{"formula": "single Sc adatom on freestanding monolayer graphene with a divacancy edged by 4 alternating N and O dopants", "case": "at the site where it adsorbs", "xc": "r²SCAN+rVV10", "remark": "this method missed its lab check", "distance of the atom from the monolayer mid-plane [Å]": 0.92}